First-principles data

Formula	Case	Theory	Remark	Average length of the stretching bonds [Å]
a-SiO₂ (4.1 OH/nm²)	band of the Si-O stretch of OH bonded to Si (one mode per cell) at the reacting site after the step O-H* + SiPh(OMe)3 → O-SiPh(OMe)2* + MeOH, 1.5 nm² cell	rev-vdW-DF2	one small patch, and a learned potential made the glass; the product may have lower forms	1.619